{"formula": "wurtzite GaN", "case": "Al incorporated on the Ga sublattice, charge 0, C3v symmetry, local vibrational mode: the highest of 2, 2-fold degenerate, in a phonon gap", "xc": "r²SCAN", "fraction of the mode's kinetic energy localized on the defect's Al atom": 0.49, "highest single-atom kinetic energy fraction of the mode among 3 N neighbors at 1.89 Å from the defect Al atom": 0.05, "fraction of the mode's kinetic energy on an N atom 1.89 Å from the defect's Al (2nd largest fraction among 3 such atoms)": 0.05, "kinetic energy distribution (KED) fraction for the 3rd most contributing of 3 N atoms located 1.89 Å from the defect Al": 0.05, "mode kinetic energy fraction on the larger contributor of 2 nearby Ga atoms": 0.04, "modal KE fraction (nearby Ga, lower value of 2)": 0.04}